At the HSE level, CdZrCSe [P3m1] (+1% uniaxial deformation along [0001]) shows a calculated smallest direct gap of 1.714 eV.

In the lab, SrTiO3 (Pm-3m) at ambient pressure shows a smallest direct gap of 3.74 eV (photoelectrolysis quantum efficiency). At the GGA-PBEsol level, cubic strontium titanium oxide (under 12 GPa pressure) shows a calculated smallest direct gap of 2.253 eV.